Task: estimate the r2SCAN+rVV10 result for the CuSe$_{2}$ (001)/Ag$_{3}$Sn (100) interface.
Answer: work of separation W$_{sep}$ 1.08 J/m^2, minimum distance across the interface d$_{min}$ 2.62 angstrom and work function of CuSe$_{2}$ minus that of Ag$_{3}$Sn 0.68 eV